Computed values

Compound, Symmetry, Case, Theory, Remark, Result
In/Nb co-doped tetragonal ZrO₂ (P42/nmc) with 3.12% In and 3.12% Nb on the cation sites, -, "zero stress, one Zr₃₀InNbO₆₄ special quasirandom structure (SQS)", DFT-r2SCAN, not checked against measurements, "pseudocubic lattice parameter, shortest axis 5.092 Å; median of the three pseudocubic lattice parameters 5.093 Å; max(a_pc, b_pc, c_pc) 5.238 Å"
non-crystalline In-Zn oxide of metal composition In:Zn = 5:1, -, "O atom (bonded to 3 In; 2.81 Å from the defect) at interstitial H (charge +1; as a hydroxyl; nearest metals Zn at 2.6 Å, In at 2.7 Å, Zn at 2.8 Å, In at 2.9 Å and In at 3.2 Å)", DFT-r2SCAN, such values missed their lab check; a learned potential made the glass, ¹⁷O C_Q 4.75 MHz; quadrupole asymmetry parameter η 0.24
cubic iridium, Fm-3m, "[011]-oriented step edge on the (100) face, vicinal model: unreconstructed (11 -1 1), single-height steps, terrace width = 14.9 Å", r2SCAN+rVV10 on rescaled PBEsol geometries, this method missed its lab check; not converged with the slab's thickness or the k-mesh, E_step per period along the step 207 meV; formation energy per unit length of step edge 76.0 meV/Å
gaseous TiF2Cl2, -, name: dichlorodifluorotitanium, ωB97X-D3(BJ), -, center–ligand internuclear distance R(Ti–F) 1.735 Å; center–ligand internuclear distance R(Ti–Cl) 2.168 Å; angle between two Ti–Cl bonds 110 degrees; smallest ∠(Cl–Ti–F) 109 degrees; maximum bond angle θ(Cl-Ti-F) 110 degrees; angle between two Ti–F bonds 109 degrees
amorphous InGaZnO₄ generated with a cooling rate of 270 K/ps, -, "O atom (bonded to 2 Ga and 1 Zn at 1.88 to 2.00 Å), quenched, defect-free, sample ID 7", DFT-r2SCAN, such values missed their lab check; a learned potential made the glass, ¹⁷O C_Q 4.88 MHz; quadrupole asymmetry parameter η 0.59
cubic scandia, -, "interstitial F (Fᵢ), each chemical potential set to the energy per atom of the pure element", rev-vdW-DF2 with HSE06 band edges, a lower state may be missing; not checked against measurements, formation energy for E_F in the middle of the band gap -2.64 eV; favored charge state for the Fermi level at the gap center -1 e
TiN(100) (clean surface), -, "reaction Mo(cht)(CO)3 → Mo(cht)(CO)2* + CO* (Mo(cht)(CO)3 = tricarbonyl(cycloheptatriene)molybdenum) at a full inhibitor layer of acetic acid (bound by AcOH → C2H3O2* + ½ H2; 5.6 per nm²), less one molecule per cell,, lateral cell area 1.78 nm², under 10 Pa of gas", transition-state theory on rev-vdW-DF2//r2SCAN+rVV10, "not checked against measurements; a higher saddle may lie on the way; from a constrained structure, not a true saddle; its electronic state is in doubt; with estimated vibrations", "Arrhenius activation energy referenced to the adsorbed state at 250 °C 1.07 eV; log10 k_fwd (k_fwd in s⁻¹, adsorbed reactant) at 250 °C 2.7; log10(k_−1/s⁻¹) for the reverse step at 250 °C 11.5; log₁₀ of the forward reaction rate per surface site (s⁻¹) at 250 °C, back reaction ignored -4.8"
gas-phase reaction GaMe2(OiPr) + H2O → GaMe2(OH) + iPrOH, -, -, PBE0-D3(BJ), -, transition-state imaginary wavenumber (magnitude) 867 1/cm; d(O-H) of the breaking bond in the transition state 1.195 Å; d(Ga-O) of the breaking bond in the transition state 1.981 Å; O-H distance of the forming bond at the TS 1.234 Å; Ga-O distance of the forming bond at the TS 2.015 Å
transition structure for the gas-phase conversion of MoO₂Br₂ and Si(OSiH₃)₃ into MoO₂Br and SiBr(OSiH₃)₃, -, "doublet path; second reactant: a molecular model of an E′ centre, which is a threefold Si with an unpaired electron; surface modeled: silica", ωB97X-D3(BJ), -, Mo-Br distance (breaking bond) 2.40 Å; Mayer bond order of the breaking Mo–Br bond 0.97; interatomic distance R(Si-Br) of the incipient bond 2.97 Å; BO_Mayer(Si–Br) of the forming bond 0.20
gas-phase dissociative ionization e⁻ + Ru(allyl)Cl(CO)3 → Ru(allyl)Cl(CO)2 + CO⁺ + 2 e⁻, -, -, B2GP-PLYP-D3(BJ)//ωB97X-D3(BJ), not checked against measurements, 0 K thermochemical threshold energy 15.64 eV
isolated AlN(110) slab of 16 cation planes built from the B1 (Fm-3m) phase, -, uncovered surfaces, one-shot HSE06 on r2SCAN+rVV10 orbitals and geometries, not checked against measurements; the k-mesh can miss a band edge, mean IE of the two faces 5.39 eV; electron affinity χ (two-surface average) 2.96 eV; calculated energy band gap (counting any surface states) 2.4 eV
"orthorhombic Pca2₁ ZrO₂ with Si on 12.5% of cation sites, the dopants ordered in consecutive neighbouring cation planes perpendicular to the polar phase's a axis", -, "zero stress, Zr₂₈Si₄O₆₄ supercell, single domain, axis 1 ∥ long axis, axis 3 ∥ P (fluorite reference)", DFT-HSE06, not checked against measurements, C11 311 GPa; C22 380 GPa; C33 381 GPa; C23 143 GPa; C13 103 GPa; C12 137 GPa
pristine NiAl (110) facet, -, "C atom (bonded to 2 H, C and Al, and to Al of the surface) of intact adsorbed AlEt3, adsorbed at a surface density of 1.08 × 10¹⁴ per cm²", r2SCAN ΔSCF on r2SCAN+rVV10 geometries, not checked against measurements, "core-level C 1s binding-energy shift (relative to C bonded to 2 H, C and Al in gaseous AlEt3, after adding the adsorbate-free surface's work function) -1.03 eV; initial-state part of the C 1s shift (relative to C bonded to 2 H, C and Al in gaseous AlEt3, after adding the adsorbate-free surface's work function) 1.56 eV; final-state (screening) part of the C 1s shift (relative to C bonded to 2 H, C and Al in gaseous AlEt3, after adding the adsorbate-free surface's work function) -2.59 eV"
gaseous Rh(C5Me5)(CO)2⁺, -, "doublet, cation of: dicarbonyl(pentamethylcyclopentadienyl)rhodium", ωB97X-D3(BJ), -, shortest Rh–C bond length (central atom to ligand) 1.954 Å; maximum Rh–C distance (central atom to ligand) 2.242 Å; angle between two Rh–C bonds 97 degrees; C-Rh-C5Me5 angle 130 degrees
reaction Al(iPr-amd)Cl* → Al(iPr-amd)* + Cl* on Al-terminated θ-CuAl2(001), -, "iPr-amd: N,N'-diisopropylacetamidinate", RPBE//rev-vdW-DF2, the top lies below the separated reactants or products, "E_TS − E_IS, with the adsorbed reactant as initial state -0.36 eV"
amorphous HfO₂ surface bearing 6.7 OH groups per nm², -, "reaction Ru(tmm)(CO)3 → Ru(tmm)(CO)2* + CO (Ru(tmm)(CO)3 = tricarbonyl(trimethylenemethane)ruthenium) at a full inhibitor layer of (dimethylamino)trimethylsilane (bound by SiMe3(NMe2) + H* → SiC3H9* + C2H7N; 2.5 per nm²), less one molecule per cell,, supercell area of 1.19 nm²", r2SCAN+rVV10, not checked against measurements; an unconfirmed saddle; one patch of a glass that a learned potential made; the top may be a constrained point on the way into the layer, "ΔE‡ relative to the separated reactants 1.08 eV; activation barrier relative to the adsorbed state 1.86 eV; E_TS(inhibited) − E_TS(uninhibited), each at its best site 0.38 eV"
amorphous In-Zn oxide (In:Zn = 1:2), -, "O atom (neighbours Zn at 1.97 Å (which has 4 O), Zn at 1.98 Å (4 O), Zn at 2.00 Å (4 O), Zn at 2.02 Å (4 O)), defect-free, quenched sample 1", r2SCAN ΔSCF, not checked against measurements; a learned potential made the glass, O 1s BE shift vs. mean O BE of the defect-free film 0.49 eV
CHCHC on the (111) surface of rhodium precovered with 4.0 iodine atoms per nm², -, A = 1.01 nm², optB88-vdW//rev-vdW-DF2, the same calculation in rev-vdW-DF2 missed its lab check on clean surfaces, "formation energy referenced to gas-phase CH₄ and H₂ 3.79 eV; change in adsorbate binding energy from the clean surface (positive = weakened, negative = strengthened) 0.57 eV"
non-crystalline In-Ga oxide of metal composition In:Ga = 3:1, -, "In atom (bonded to 6 O; 2.87 Å from the defect) at interstitial H (charge -1; as a hydroxyl; nearest metals In at 2.6 Å, Ga at 2.8 Å, Ga at 2.8 Å, In at 2.9 Å and Ga at 3.0 Å)", DFT-r2SCAN, "such values missed their lab check, which had only other elements; a learned potential made the glass; it may ionize in a larger cell; metals trap two of the electrons, and in HSE06 such forms are almost never as stable as charge +1", ¹¹⁵In nuclear quadrupole coupling constant (C_Q) 130 MHz; quadrupole asymmetry parameter η 0.71
"Ge(100)-(2×1), with one SH and one H on each dimer, and every SH on the same side of the row", -, "recoil ejection of Ge(SH) from the surface, 1.28 nm² cell, 0 K, one simulation of a 6.926 eV kick along the outward normal to the whole Ge(SH) unit, which is anchored by 3 Ge-Ge bonds and whose Ge sits 2.38 Å below the top atom", r2SCAN molecular dynamics, -, normal translational energy of Ge(SH) at t = 173.52 fs 0.73 eV; normal translational energy of Ge(SH) at t = 219.72 fs 0.54 eV
"splitting of surface-bound SiCl₃ into surface-bound SiCl₂ and one chlorine adatom on the nickel/silicon-terminated (010) face of NiSi (b the shortest axis, c the longest)", -, -, RPBE//rev-vdW-DF2, not checked against measurements, reaction energy at infinite separation of the adsorbed species -0.67 eV
bare Ru(0001), -, "reaction [C4H9S]* + Ru(cymene)(chd) → [C4H9S]Ru(cymene)* + chd (Ru(cymene)(chd) = (1,3-cyclohexadiene)(p-cymene)ruthenium) at a full inhibitor layer of butanethiol (bound by BuSH → C4H9S* + ½ H2; 5.7 per nm²), less one molecule per cell,, 1.57 nm² cell, gas at 10 Pa", transition-state theory on rev-vdW-DF2//r2SCAN+rVV10, "not checked against measurements; from a constrained structure, not a true saddle; its electronic state is in doubt; the final products' energy is unknown; with estimated vibrations", "log10 of the net rate per site in s⁻¹ at 150 °C, for this reaction in the absence of competing ones -55.0; log10 of the net rate per site in s⁻¹ at 250 °C, for this reaction in the absence of competing ones -45.0; log10 of the net rate per site in s⁻¹ at 350 °C, for this reaction in the absence of competing ones -38.2"
HCOOH adsorbed on bare β-Mo2N(001), -, "coverage 0.69 per nm², intact", vdW-DF2, "the same calculation in r2SCAN+rVV10 missed its lab check; the surface is metastable, as it has a lower form", adsorption energy (negative if bound) -1.26 eV
silicon-I, -, "complex of interstitial F and a substitutional Au impurity (Fᵢ–Au_Si), μ_tot(q = 0) = 2 μB, μ_tot(q = -1) = 1 μB", DFT-HSE06, it has rearranged away from the named sites; the spin is unsure; one vibration describes it poorly; such values missed their lab check, "Huang–Rhys S of the final charge state 0 after a vertical transition at the geometry of charge state -1 24; effective phonon energy at charge 0, 0/-1 configuration coordinate 10 meV; Huang–Rhys S of the final charge state -1 after a vertical transition at the geometry of charge state 0 20; effective phonon energy at charge -1, 0/-1 configuration coordinate 8 meV; emission FWHM at 0 K for electron capture in charge state 0 0.06 eV; PL FWHM (0 K, hole capture, initial charge -1) 0.07 eV"
dissociative electron attachment to gas-phase C₂F₅I yielding F⁻ and CF₂ICF₂, -, parent molecule: pentafluoroiodoethane, PBE0-D3(BJ)//ωB97X-D3(BJ), not checked against measurements, 0 K thermochemical threshold energy 1.82 eV
Gd-doped polar orthorhombic Hf₀.₅Zr₀.₅O₂ (Pca2₁) with Gd on 6.25% of cation sites and charge-compensating vacancies on 1.56% of O sites, -, "(001)-oriented film at +1% biaxial strain, single Hf₁₅Zr₁₅Gd₂O₆₃ special quasirandom structure", r2SCAN+rVV10, not checked against measurements, "one third of the trace of the static dielectric tensor at fixed strain 24.1; film k value (static, out-of-plane, fixed strain) 25.6; mean optical dielectric constant 4.83; ε_11^S (static, a = long axis) 20.7; ε_22(0), electronic plus ionic, at fixed strain 25.9; static k value along the polar c axis at fixed strain 25.6"
zinc-blende gallium arsenide, F-43m, "Ga-site vacancy (V_Ga), charge -2, spin 1/2, about C3v symmetry, nucleus: As with 3 Ga at 2.45 to 2.46 Å, with the most spin", DFT-HSE06, "sensitive to the k-mesh; rough, as it's sensitive to the k-mesh", arsenic-75 quadrupolar coupling constant C_Q 100 MHz; η 0.00
the reaction SiH2F* → SiH2* + F* on Si-terminated IrSi(011) (axes b < a < c), -, -, r2SCAN+rVV10//rev-vdW-DF2, the same calculation in rev-vdW-DF2 missed its lab check; the saddle has no imaginary mode on a rigid slab, "E_TS − E_IS, with the adsorbed reactant as initial state 0.36 eV"
rutile tin dioxide, -, "Y substitutional on Sn (Y_Sn), most favourable atomic arrangement for each defect charge", DFT-HSE06, the supercell may bias an open shell's anisotropy; not checked against measurements, ε(0/-1) − E_VBM at ΔV/V = -1.5% (hydrostatic) 0.527 eV; ε(0/-1) − E_VBM at ΔV/V = +1.5% (hydrostatic) 0.545 eV; (0/-1) charge transition level above the VBM at -2% biaxial strain in the (001) plane 0.536 eV; (0/-1) charge transition level above the VBM at +2% biaxial strain in the (001) plane 0.559 eV; (0/-1) charge transition level above the VBM at -1% strain under uniaxial stress along [100] 0.538 eV; (0/-1) charge transition level above the VBM at +1% strain under uniaxial stress along [100] 0.539 eV
gas-phase reaction BCl3(NH3) → BCl3 + NH3, -, -, a collision-limit estimate on ωB97M(2)//PBE0-D3(BJ), not checked against measurements, "log10 k_∞ (s⁻¹), upper bound, 200 °C 6.8; log10 k_∞ (s⁻¹), upper bound, 300 °C 8.6; log10 k_∞ (s⁻¹), upper bound, 400 °C 10.0"
bare Ru(0001) versus amorphous Si3N4 with 4.3 F and 4.3 NH per nm², -, "initial uptake of tricarbonyl(trimethylenemethane)ruthenium with no inhibitor, precursor partial pressure 10 Pa", transition-state theory on rev-vdW-DF2//r2SCAN+rVV10 (no better than guessing on published processes), "this method missed its lab check on sticking probabilities; first steps on ideal surfaces, not a film's selectivity; one patch of a glass that a learned potential made; the limits are for a further step that takes 1 s or no time; the slab has a lower form; this approach missed its lab check on selectivity; uptake on Ru(0001) may be too high; uptake on fluorinated Si3N4 may be too low", lower limit of log10 of the uptake rate on Ru(0001) over that on fluorinated Si3N4 (250 °C) 13.3; lower limit of log10 of the uptake rate on Ru(0001) over that on fluorinated Si3N4 (350 °C) 11.9; upper limit of log10 of the uptake rate on Ru(0001) over that on fluorinated Si3N4 (250 °C) 16.2; upper limit of log10 of the uptake rate on Ru(0001) over that on fluorinated Si3N4 (350 °C) 15.1
gas-phase reaction Al(CH3)3 + cyclo[OSiH2OSiH2OSiH2] → Al(OSiH2OSiH2OSiH2CH3)(CH3)2, -, second reactant: a molecular model of a siloxane ring of three Si; surface modeled: silica, ωB97M-V//ωB97X-D3(BJ), not checked against measurements, enthalpic barrier at 298 K from infinitely separated reactants along the singlet reaction path 22.6 kJ mol⁻¹